Computed values

Crystal, Case, Theory, Minimum bond distance r_min(W–W) [Å], Largest bonded W–W distance [Å], min. W-C bond length (C in adsorbate) [Å], Length of the longest tungsten–carbon bond to the adsorbed species [Å]
clean W(110) surface, "surface W atom (bonded to 10 W, and to 2 C of the adsorbate; 0.1 Å above the adsorbate-free surface's top heavy atom; one of 2 alike) beside intact adsorbed benzotriazole, adsorbed at a surface density of 0.88 × 10¹⁴ per cm²", r²SCAN+rVV10, 2.74, 3.20, 2.23, 2.62